decomposition of surface-bound COOH to surface-bound CO and OH on aluminum-terminated Ni2Al3(10-11) / optB88-vdW//rev-vdW-DF2 (remark: not checked against measurements) / ΔE of reaction with adsorbates at infinite separation: -1.09 eV
SiH4_ads + F_ads → SiH3_ads + HF_ads on the Si-terminated tetragonal MoSi2(112) surface pre-covered by 16.9 fluorine atoms per square nanometre, 1.24 nm² cell / r2SCAN+rVV10//rev-vdW-DF2 (remark: not checked against measurements; the surface itself rearranges; the layer rearranges into a higher form than its reference, and a lower one may exist; the layer has a lower arrangement that the search missed; may include a further rebuilding of the surface) / ΔE of reaction with adsorbates at infinite separation: 1.07 eV
the reaction SiH3CH3* → SiH2CH3* + H* on Si-terminated Mo3Si(110) precovered with 3.7 PF3 per nm², 1.35 nm² cell / r2SCAN+rVV10//rev-vdW-DF2 (remark: not checked against measurements; the layer rearranges into a higher form than its reference, and a lower one may exist) / ΔE of reaction with adsorbates at infinite separation: -0.08 eV
the reaction RuF3* → RuF2* + F* on Al/Ru-terminated RuAl(110) / optB88-vdW//rev-vdW-DF2 (remark: this method puts whole depositions too far uphill) / ΔE of reaction with adsorbates at infinite separation: -0.28 eV
a-Ta2O5 slab with a surface OH concentration of 4.7 per nm², reaction O-H* + Hf(NEtMe)4 → O-Hf(NEtMe)3* + HNEtMe (first ligand exchange), 1.27 nm² cell / r2SCAN+rVV10 (remark: not checked against measurements; one patch of a glass that a learned potential made) / ΔE_rxn (separated reactants → separated products): -2.26 eV / overall reaction energy at the most favourable site found (isolated reactants → isolated products): -2.42 eV / reaction energy from isolated reactants to adsorbed products (before desorption): -3.16 eV / desorption energy E_des of the gaseous product: 0.90 eV
reaction AlH(CH3)2* → AlH(CH3)* + CH3* on Al-terminated θ-CuAl2(001) precovered with 2.2 Me-amd per nm², 1.83 nm² cell, Me-amd: N,N'-dimethylacetamidinate / optB88-vdW//rev-vdW-DF2 (remark: this method puts whole depositions too far uphill; the layer has a lower arrangement that the search missed) / ΔE of reaction with adsorbates at infinite separation: 0.09 eV
α-AlF3(01-12) with one added AlF3 unit, ligand transfer F* + GeCl4 → Cl* + GeFCl3, which hands Cl to the added Al atom (originally bonded to 5 F), 1.92 nm² cell / r2SCAN+rVV10 (remark: not checked against measurements; the product has a lower form) / ΔE_rxn (separated reactants → separated products): 0.81 eV / desorption energy (E_des) of the gas-phase product: 0.55 eV
reaction AlHBr* → AlBr* + H* on Al-terminated D023-ZrAl3(110) / RPBE//rev-vdW-DF2 (remark: this method puts whole depositions too far uphill) / ΔE of reaction with adsorbates at infinite separation: 0.08 eV